Calculated properties

Boltzmann equation in r²SCAN predicts that cubic Lu2Ge2O7 has a share of the lattice thermal conductivity that is tunnelling between modes at 300 K by the Boltzmann equation in r2SCAN of 14.00 %, a ratio of the best direction's lattice thermal conductivity to the worst's at 300 K by the Boltzmann equation in r2SCAN of 1.00, a lattice thermal conductivity in its worst direction at 300 K by the Boltzmann equation in r2SCAN of 4.51 W/(m K), a mean width of the phonons, as a share of their frequency, in r2SCAN at 300 K of 2.8 % and a mean lattice thermal conductivity in r2SCAN at 300 K of 4.51 W/(m K).